{"formula": "Ti3Te", "case": "(111) film, about 7 Å thick, with Sn for the outermost Ti", "xc": "DFT-HSE06", "electron work function [eV]": 3.9}
{"formula": "Nb3TaN5", "sg": "Cm", "xc": "PET-MAD-S 1.6 (machine-learned potential)", "speed of sound (shear waves, polycrystal) [km s⁻¹]": 3.898, "θD from the mean sound velocity [K]": 577.6}
{"formula": "MoAs2", "sg": "C2/m", "case": "Se substituting for Mo, 1 in 12", "xc": "DFT-HSE06", "ΔE_sub [eV]": 4.0}
{"formula": "ZnTa2Br2Cl4", "sg": "C2/m", "xc": "DFT (LDA)", "calculated bandgap [eV]": 0.0}
{"formula": "ordered Pt2Ge0.2Si0.8", "sg": "C2/m", "xc": "DFT-r2SCAN", "lattice constant a [angstrom]": 20.66, "cell parameter along the b axis [angstrom]": 5.591, "length of lattice vector c [angstrom]": 4.104, "interaxial angle β in the conventional cell [degrees]": 97.12}
{"formula": "Pd4Pt2B", "sg": "Fddd", "case": "neutral V_Pd center, 28-atom cell", "xc": "r²SCAN+SOC", "DOS near EF (about ±0.4 eV) [states/eV per atom]": 0.853}
{"formula": "MgRuCoSi", "sg": "F-43m", "case": "neutral Si-on-Mg antisite, 32-atom cell, from the pure elements", "xc": "DFT-HSE06", "remark": "doubtful: it includes the strain energy of another functional's geometry", "formation energy E_f [eV]": -2.1}
{"formula": "Nb2Rh2AsP", "sg": "P21/m", "xc": "PET-MAD-S 1.6 (machine-learned potential)", "Voigt–Reuss–Hill shear modulus [GPa]": 67.09, "E_VRH [GPa]": 181.7, "largest normal-mode wavenumber at the simulation cell's Brillouin-zone center [cm^-1]": 388.6, "mixing energy relative to NbRhP and NbRhAs in the Pnma structure [meV per atom]": -5.204, "ν_VRH": 0.354, "aggregate compressional wave velocity VP [km s⁻¹]": 5.662}
{"formula": "PdTiZr", "sg": "P4/mmm", "xc": "rev-vdW-DF2", "DOS near EF (about ±0.2 eV) [states/eV per atom]": 0.761}
{"formula": "BiPtRaO6", "sg": "P312", "case": "neutral Pt_i center, 27-atom cell, from the pure elements", "xc": "DFT (LDA)", "remark": "doubtful: it includes the strain energy of another functional's geometry", "formation energy E_f [eV]": 2.7}
{"formula": "Pd2CoTi3(110) surface", "sg": "P4/mmm", "case": "7.9 Å film", "xc": "DFT-r2SCAN", "net magnetization [μ_B/atom]": 0.3}
{"formula": "ordered Ga0.8Al0.2P0.6As0.4", "sg": "R3m", "case": "Cd_Ga center (site 1 of 4), 1 in 16", "xc": "DFT-r2SCAN", "remark": "doubtful: the moment doesn't fit the electron count, so bands are partly filled on this k-mesh", "calculated widest gap in the density of states around EF [eV]": 1.227, "calculated energy of the lowest unoccupied state relative to the highest occupied state [eV]": 0.000}
{"formula": "ZnTlCl3", "sg": "C2/m", "xc": "DFT-HSE06", "calculated widest gap in the density of states around EF [eV]": 4.991, "calculated energy of the lowest unoccupied state relative to the highest occupied state [eV]": 4.991}
{"formula": "Hf5TaC2", "sg": "P3m1", "xc": "rMS-RPBEl", "enthalpy of formation [eV/atom]": -0.5}
{"formula": "AgLaO", "sg": "P4/nmm", "case": "Mn_Ag center, 1 in 8", "xc": "DFT-r2SCAN", "remark": "doubtful: the moment doesn't fit the electron count, so bands are partly filled on this k-mesh", "total spin moment ms of the cell [Bohr magnetons]": 5.332, "maximum local spin moment [Bohr magnetons]": 4.611}
{"formula": "AlTiZrSc", "sg": "P4/nmm", "case": "neutral Zr_Ti center, 32-atom cell, from the pure elements", "xc": "PET-OMat-S (machine-learned potential)", "formation energy E_f [eV]": -0.1}
{"formula": "CdZn3S4", "sg": "Cm", "case": "(010) surface, 7.7 Å film", "xc": "DFT-PBEsol", "surface formation energy [J/m^2]": 0.4}
{"formula": "ordered In0.2Al0.8As0.6Sb0.4", "sg": "Cm", "case": "neutral V_Sb center (site 2 of 2), 30-atom cell, from the pure elements", "xc": "DFT-PBEsol", "remark": "doubtful", "formation energy E_f [eV]": 2.7}
{"formula": "L21 AlCu2Ti", "xc": "PBEsol+DMFT", "largest long-lived d-shell local moment in the paramagnetic state [Bohr magnetons]": 0.150, "instantaneous d-shell moment (maximum over sites) [Bohr magnetons]": 1.661}
{"formula": "Ruddlesden-Popper ZrBa2O4", "case": "Pt_Zr center, 1 in 5", "xc": "DFT-HSE06", "remark": "doubtful: it includes the strain energy of another functional's geometry", "ΔE_sub [eV]": 8.7}
{"formula": "PtSc6Te2(10-10) surface", "sg": "P-62m", "case": "20.1 Å film", "xc": "r²SCAN+SOC", "DOS near EF (about ±0.2 eV) [states/eV per atom]": 1.060}
{"formula": "TiCr2Ag2Se6(10-10) surface", "sg": "P-31m", "case": "16.3 Å film", "xc": "PET-OMat-S (machine-learned potential)", "surface formation energy [J/m^2]": 0.4}
{"formula": "NiAs-type NbS", "sg": "P63/mmc", "xc": "r²SCAN+SOC", "DOS near EF (about ±0.4 eV) [states/eV per atom]": 0.607}
{"formula": "SnNiRhLaSb", "sg": "P4/nmm", "xc": "SevenNet-l3i5 (machine-learned potential)", "volume [Å^3/atom]": 21}
{"formula": "TaNbI6Br2", "sg": "C2", "xc": "PBE0-1/3", "calculated bandgap [eV]": 2.1}
{"formula": "Sn3Nb2S10", "sg": "C2/m", "case": "two-dimensional (2D) nanosheet, 2 layers", "xc": "vdW-DF-cx", "conduction band minimum below the vacuum level [eV]": 5.8}
{"formula": "Ca2PtP", "sg": "Amm2", "case": "(010) surface, 8.6 Å film", "xc": "DFT-PBEsol", "calculated bandgap [eV]": 0.0}
{"formula": "Pb2TiNbO6", "sg": "Fm-3m", "case": "Bi substituting for Pb, 1 in 8", "xc": "rVV10", "DOS near EF (about ±0.4 eV) [states/eV per atom]": 0.357}
{"formula": "ordered ZnS0.5Te0.5(11-20) surface", "sg": "R3m", "case": "6.1 Å film", "xc": "DFT (LDA)", "calculated minimum direct band gap [eV]": 1.786}
{"formula": "Zn3AsCl3", "sg": "Pm", "case": "P_As center, 1 in 4", "xc": "DFT-HSE06", "calculated widest gap in the density of states around EF [eV]": 2.192, "calculated energy of the lowest unoccupied state relative to the highest occupied state [eV]": 2.192}
{"formula": "Ni2PTe2", "sg": "P63/mmc", "case": "Fe_Ni center, 1 in 12", "xc": "HSE06+D3(BJ)", "DOS near EF (about ±0.4 eV) [states/eV per atom]": 0.397}
{"formula": "SnCu2Au2", "sg": "P4/mbm", "case": "neutral V_Au center, 30-atom cell, from the pure elements", "xc": "DFT-r2SCAN", "remark": "doubtful", "formation energy E_f [eV]": 0.7}